First-principles data

Calculations on LaYO4 (lanthanum yttrium oxide) (space group Cm) with EV93 yield a one-third of the trace of the high-frequency dielectric tensor of 4.189 and a directionally averaged long-wavelength refractive index of 2.047. With r²SCAN, we obtain for a (100) slab of TiRhCu2 intermetallic (space group I4/mmm) (3.6 Å thin film) a DOS within ~0.2 eV of E_F of 0.795 states/eV per atom. With HISS, we obtain for CsNaHgTe2 (space group C2/m) a computed largest energy gap near the Fermi level of 2.757 eV and a computed energy of the lowest unoccupied state relative to the highest occupied state of 2.757 eV. Calculations on BaSrNi2O6 (barium strontium nickel oxide) (space group P-6m2) with r²SCAN (remark: doubtful) yield a hole effective mass (harmonic mean over directions) of 6.356 m_0. Calculations on a slab model of the (100) surface of Rb3NiO2 (rubidium nickel oxide) (~9 Å thick, outermost Rb replaced by Na) with HSE06 yield a magnetization M of 0.2 Bohr magnetons per atom. With r²SCAN, we obtain for a (001) slab of CaPt4Ge2 (calcium platinum germanide) (space group P42/mnm) (9.8 Å thin film) a work function of 4.5 eV. Calculations on the (101) surface of Y2ScGe2 (space group P4/mbm) (9.1 Å film) with r²SCAN yield a work function of 3.3 eV. With PBEsol, we obtain for a (010)-oriented Rb2H2Te surface (space group C2/c) (5.9 Å thin film) an electron affinity (EA) of 1.1 eV. Calculations on neutral zinc on the magnesium site in Sr5MgZn2 intermetallic (space group Fmmm) (pure-element reservoirs, 32-atom supercell) with HSE06 (remark: doubtful: it includes the strain energy of another functional's geometry) yield a formation energy of -0.1 eV. With HSE03, we obtain for Mn3CoFe6Ni6 intermetallic (space group I4mm) (remark: doubtful: it includes the strain energy of another functional's geometry) a mixing energy relative to Mn2Fe3Ni3 and Co2Fe3Ni3 in the P4mm structure of -4.970 meV per atom. With HSEsol, we obtain for TiAl2 intermetallic (space group P63/mmc) a DOS within ~0.4 eV of E_F of 0.281 states/eV per atom. Calculations on BaCaTi2O6 (barium calcium titanium oxide) (space group P4mm) with r²SCAN yield a lattice constant a of 3.924 Å, a cell length c of 7.915 Å, a volumetric mass density of 5.030 g/cc, a mean distance to the closest neighbouring atom of 2.073 Å and an average bond length from Ca to its 12 closest atoms of 2.734 Å. With TM, we obtain for neutral zirconium on the tin site in Hf2ZrSn2Se10 (hafnium zirconium tin selenide) (space group P-3m1) (pure-element reservoirs, 45-atom supercell) (remark: doubtful: it includes the strain energy of another functional's geometry) a formation energy of -2.2 eV. With r²SCAN, we obtain for a neutral gold vacancy (site 2 of 4) in AuAgIn intermetallic (space group P3m1) (48-atom supercell) (remark: doubtful) a DOS within ~0.4 eV of E_F of 0.276 states/eV per atom. With LDA, we obtain for Mo2CrRuN4 (molybdenum chromium ruthenium nitride) (space group P3m1) a DOS within ~0.2 eV of E_F of 0.618 states/eV per atom. With revTPSS, we obtain for a two-dimensional structure of CrAlSe3 (chromium aluminum selenide) (space group P21/m) (layer count 1) a largest atomic spin magnetic moment of 3.020 Bohr magnetons. Calculations on a (001) slab of ZrCoGe (zirconium cobalt germanide) (space group P4/nmm) (6.4 Å thin film) with r²SCAN (remark: doubtful: it includes the strain energy of another functional's geometry) yield a surface energy of 1.3 J/m^2. Calculations on LaSbO4 (space group I41/a) with HSE06 yield a lattice constant a of 5.416 Å, a cell length c of 11.70 Å, a volumetric mass density of 6.284 g/cc, a mean distance to the closest neighbouring atom of 1.990 Å and a minimum atomic pair distance r_min of 1.891 Å. With r²SCAN, we obtain for a (11-20) slab of CaYRh4Sn2 intermetallic (space group P-6m2) (6.7 Å thin film) a mean distance to the closest neighbouring atom of 2.691 Å, a slab thickness between the outermost nuclei of 4.578 Å and a minimum atomic pair distance r_min of 2.600 Å. Calculations on LaRu2Sb2 (lanthanum ruthenium antimonide) (space group Cmme) with r²SCAN yield a DOS within ~0.4 eV of E_F of 0.600 states/eV per atom. Calculations on Re substituting for In in wurtzite InN (space group P63mc) (1 in 24) with M05-2X yield a largest atomic spin magnetic moment of 1.987 Bohr magnetons. Calculations on substitutional platinum on the lead site in PbO2 (lead oxide) (space group Pnma) (sublattice concentration 1/8) with PET-OMat-S (machine-learned potential) yield a substitutional energy of 0.8 eV. Calculations on a (110) slab of V3PtN (vanadium platinum nitride) (space group C2/m) (10.6 Å thin film) with BEEF-vdW yield a computed band gap of 0.0 eV. Calculations on a (100) slab of Zr4NiGe (zirconium nickel germanide) (space group I422) (9.7 Å thin film) with HSE06 yield a work function of 2.9 eV. Calculations on a (100) slab of Ir3Co intermetallic (space group I4/mmm) (5.6 Å thin film) with HSE06 yield a spin polarisation near the Fermi level of -4.03 % and a largest atomic spin magnetic moment of 2.376 Bohr magnetons. With PBEsol, we obtain for a (001) slab of Ba3Au4Cu2 intermetallic (space group C2/m) (8.7 Å thin film) a surface energy of 0.5 J/m^2. Calculations on a neutral Nb vacancy (next to 6 Mo, 6 Nb and 2 W) in Nb5W2Mo5 (space group C2/m) (36-atom cell) with HSE06 yield a DOS within ~0.4 eV of E_F of 0.552 states/eV per atom. With optPBE-vdW, we obtain for a (100) slab of Pd8AgZn2 intermetallic (space group C2/m) (13.1 Å thin film) a computed band gap of 0.0 eV. With HISS, we obtain for substitutional arsenic on the selenium site (site 2 of 6) in a sheet of ScBi2SbSe6 (sublattice concentration 1/24) (remark: doubtful) an ionization potential of 6.4 eV. With PBEsol, we obtain for a neutral gallium vacancy (14-fold site) in ScRh4Ga3 intermetallic (space group R-3m) (pure-element reservoirs, 32-atom supercell) a formation energy of 2.4 eV. Calculations on substitutional phosphorus on the aluminum site (site 1 of 3) in Al4CO4 (space group Cmc21) (dopant: P, 6.25%) with OFR2 (remark: doubtful) yield a computed largest energy gap near the Fermi level of 1.763 eV. With HSE06, we obtain for substitutional lead on the indium site (site 1 of 2) in In3AlP4 (indium aluminum phosphide) (space group I-42m) (sublattice concentration 1/12) (remark: doubtful: it includes the strain energy of another functional's geometry) a substitutional energy of 1.9 eV.